{"compound": "O loss from MoO₂(NH₂)₂⁺ to give MoO(NH₂)₂⁺ in the gas phase", "method": "ωB97M-V//ωB97X-D3(BJ)", "remark": "not checked against measurements", "dissociation energy D_0 [eV]": 4.00}